DFT results

formula; symmetry; system; functional; result
monoclinic AsCd2Mg2Te7Zn4; Cm; middle dopant pair; r²SCAN; "unit-cell edge length a 27.22 Å; lattice constant b 8.733 Å; cell length c 8.647 Å; d_min(As–As) 6.145 Å"
trigonal Al3Ca3O14SbSi2; P321; point defect N_{O} (next to 1 Al and 1 Si), site fraction 1/42; HSE; "unit-cell edge length a 8.042 Å; cell length c 4.924 Å; average distance from the dopant site to its 2 nearest neighbors 1.794 Å; ΔV_atom/V_atom 0.539 %"
Co5Ni4; I4/mmm; Pd substituting for Co (next to 8 Co and 4 Ni), 1 in 15; GGA-PBEsol; "unit-cell edge length a 7.386 Å; cell length c 3.485 Å; average distance from the dopant site to its 12 nearest neighbors 2.507 Å; ΔV_atom/V_atom 1.777 %"
Ti2Pt2GeSi; Pm; Sb substituting for Si (site 3 of 4), 1 in 8; r²SCAN; "unit-cell edge length a 10.27 Å; lattice constant b 4.192 Å; cell length c 10.27 Å; average distance from the dopant site to its 4 nearest neighbors 2.653 Å; ΔV_atom/V_atom 1.125 %"